(CH₃)₃CN dissociation step Mo((CH₃)₃CN)2(N(CH₃)₂)2* → Mo((CH₃)₃CN)(N(CH₃)₂)2* + (CH₃)₃CN* on Mo(321), NH precoverage 9.0 nm⁻², slab cell with a surface area of 1.67 nm² by RPBE//rev-vdW-DF2 (remark: the layer rearranges into a higher form than its reference, and a lower one may exist; it may split as it lands; the barrier may be far too high, as the path may not begin at the reactant's lowest pose; the search may have missed a lower arrangement of the layer; DFT didn't follow the whole path; the reactant is unbound in this method, so this means little) -> transition-state energy relative to the adsorbed reactant 3.19 eV
cyclo[CH(CH₂CH₃)CH₂CH₂CH₂CH₂](a) → cyclo[C(CH₂CH₃)CH₂CH₂CH₂CH₂](a) + H(a) step on a Ni₂Al₃(101̄1) slab with Al termination by optB88-vdW//rev-vdW-DF2 (remark: the same calculation in rev-vdW-DF2 missed its lab check) -> transition-state energy relative to the adsorbed reactant 1.61 eV, E_TS − E(gas-phase reactant) 0.92 eV
the reaction H2* → 2 H* on Rh(211) precovered with 5.6 Cl per nm², 1.07 nm² cell by r²SCAN+rVV10//rev-vdW-DF2 (remark: the same calculation in rev-vdW-DF2 missed its lab check on clean surfaces' barriers; the slab's lower magnetic state isn't used; the top lies below the separated reactants or products) -> transition-state energy relative to the adsorbed reactant -0.03 eV, reverse reaction barrier with respect to separately adsorbed products 0.51 eV, E_TS − E(gas-phase reactant) -0.47 eV, change in transition-state energy from the clean surface, with both energies relative to the gas 0.28 eV
the reaction CH2C(CH2)NCHC* → CH2C(CH2)N* + CHC* on Si-terminated NiSi2(111) precovered with 15.6 Si per nm², 1.15 nm² cell by optB88-vdW//rev-vdW-DF2 (remark: the same calculation in rev-vdW-DF2 missed its lab check on clean surfaces' barriers; the surface itself rearranges; the barrier may be too high, as the path starts above the reactants' lowest state) -> transition-state energy relative to the adsorbed reactant 1.25 eV
the reaction HCl* → Cl* + H* on Al/Ir-terminated IrAl(110) precovered with 7.8 Cl per nm², 1.02 nm² cell by RPBE//rev-vdW-DF2 (remark: the barrier may be too high, as the path starts above the reactants' lowest state; the layer rearranges into a higher form than its reference, and a lower one may exist) -> transition-state energy relative to the adsorbed reactant 1.35 eV, E_TS − E(gas-phase reactant) 1.40 eV
SiH₃CH₃* → CH₃* + SiH₃* over NiSi(111) terminated by Ni and Si, cyclopentadienyl precoverage 1.9 nm⁻², slab cell with a surface area of 1.54 nm² by RPBE//rev-vdW-DF2 (remark: an adsorbed state may be short-lived; only an estimate, as no saddle converged) -> transition-state energy relative to the adsorbed reactant 1.31 eV
SiCl₃N(CH₃)₂(ads) → N(CH₃)₂(ads) + SiCl₃(ads) on Mo/Si-terminated t-MoSi₂(110) by optB88-vdW//rev-vdW-DF2 (remark: the same calculation in rev-vdW-DF2 missed its lab check; only an estimate, as no saddle converged) -> transition-state energy relative to the adsorbed reactant 0.87 eV, E_TS − E(gas-phase reactant) -0.87 eV
the reaction AlH(CH3)2* → AlH(CH3)* + CH3* on Al/Ni-terminated NiAl(110) precovered with 3.7 (Cp) per nm², 1.64 nm² cell by optB88-vdW//rev-vdW-DF2 (remark: the same calculation in rev-vdW-DF2 missed its lab check on clean surfaces' barriers; the layer rearranges into a higher form than its reference, and a lower one may exist; the barrier may be far too high, as the path may not begin at the reactant's lowest pose) -> transition-state energy relative to the adsorbed reactant 0.69 eV
Ni(CH₂CHCH₂)₂* → Ni(CH₂CHCH₂)(CH₂CHCH)* + H* over Ni-terminated δ-phase Ni₂Si(100) (setting b < a < c) carrying 22.9 Ni atoms nm⁻², slab cell with a surface area of 1.05 nm² by optB88-vdW//rev-vdW-DF2 (remark: the same calculation in rev-vdW-DF2 missed its lab check on clean surfaces' barriers; close to its periodic image, so may depend on the cell's size; an adsorbed state may be short-lived; the program warned about an electronic state) -> transition-state energy relative to the adsorbed reactant 0.55 eV
the reaction CH3CH2I* → C2H5* + I* on Ru(0001) precovered with 4.9 I per nm², 1.02 nm² cell by rev-vdW-DF2 (remark: this method missed its lab check on clean surfaces' barriers; further bonds break past the saddle) -> transition-state energy relative to the adsorbed reactant 0.25 eV, reverse reaction barrier with respect to separately adsorbed products 0.87 eV, change in transition-state energy from the clean surface, with both energies relative to the gas 0.86 eV
Ir(hfac)(CO)₂* → Ir(CF₃C(O)CC(CF₃)O)(CO)₂* + H* step on an iridium(211) surface precovered with 7.7 CO per nm², 1.82 nm² cell, hfac: hexafluoroacetylacetonate by RPBE//rev-vdW-DF2 (remark: it may split as it lands; the reactant is unbound in this method, so this means little) -> transition-state energy relative to the adsorbed reactant 1.94 eV
the reaction CH2OH* → CHOH* + H* on Si-terminated ZrSi2(021) (axes c < a < b) by optB88-vdW//rev-vdW-DF2 (remark: the same calculation in rev-vdW-DF2 missed its lab check) -> transition-state energy relative to the adsorbed reactant 1.23 eV
fragmentation Ta(NH₂)(HI)I₄(a) → Ta(NH₂)I₄(a) + HI(a) on (101̄1)-oriented ε-TaN with nitrogen termination by r²SCAN+rVV10//rev-vdW-DF2 (remark: the same calculation in rev-vdW-DF2 missed its lab check; further bonds break past the saddle) -> transition-state energy relative to the adsorbed reactant 0.27 eV
Nb(CH₃)₃Cl₂* → Nb(CH₂)(CH₃)₂Cl₂* + H* step on NbSi₂(101̄2) with Si termination and 9.8 H per nm² preadsorbed, slab cell with a surface area of 1.53 nm² by RPBE//rev-vdW-DF2 (remark: the layer rearranges into a higher form than its reference, and a lower one may exist; the surface itself rearranges; the reactant is unbound in this method, so this means little) -> transition-state energy relative to the adsorbed reactant 0.56 eV
reaction Ru(cyclo[CH2CHCHCHCHCH])* → Ru* + cyclo[CH2CHCHCHCHCH]* on Ru/Si-terminated CsCl-type RuSi(110) precovered with 14.4 Si per nm², slab cell with a surface area of 0.97 nm² by optB88-vdW//rev-vdW-DF2 (remark: the same calculation in rev-vdW-DF2 missed its lab check on clean surfaces' barriers; only an estimate, as no saddle converged) -> transition-state energy relative to the adsorbed reactant 2.21 eV, reverse reaction barrier with respect to separately adsorbed products 2.38 eV, change in transition-state energy from the clean surface, with both energies relative to the gas -0.59 eV
elementary step Al(N(CH₃)₂)3(ads) → Al(N(CH₃)₂)2(ads) + N(CH₃)₂(ads) on Br-precovered Al₃Sc(111) (mixed Al–Sc termination, 7.9 Br nm⁻²), slab cell with a surface area of 2.03 nm² by rev-vdW-DF2 (remark: this method missed its lab check on clean surfaces' barriers; the surface itself rearranges; the layer rearranges into a higher form than its reference, and a lower one may exist; only an estimate, as no saddle converged) -> transition-state energy relative to the adsorbed reactant 2.02 eV, E_TS − E(gas-phase reactant) 1.30 eV